DFT results

low-density a-InGaZnO$_{4}$ model with ρ = 4.75 g·cm⁻³, O atom (neighbours In at 2.07 Å (which has 5 O), In at 2.18 Å (4 O), In at 2.25 Å (5 O), In at 2.44 Å (6 O); 3.7 Å from the defect) at interstitial H (charge -1; as H on metal; nearest metals In at 1.7 Å, Zn at 3.2 Å, Ga at 3.4 Å, Ga at 3.7 Å and Zn at 3.8 Å) by r2SCAN meta-GGA (remark: such values missed their lab check; a learned potential made the glass; usually not the lowest form at this charge) → quadrupole coupling C_Q of ¹⁷O -2.41 MHz, field-gradient asymmetry η 0.33
α-quartz silicon(IV) oxide, nearest-neighbor V$_\text{Si}$–Zr$_\text{Si}$ pair, defect charge -1, electron spin 1/2, point symmetry ~C1 by DD-PBE0 on HSE06 geometries → net spin on all the O atoms 1.00 electrons, net spin on all the Si atoms 0.00 electrons, net spin on all the Zr atoms 0.00 electrons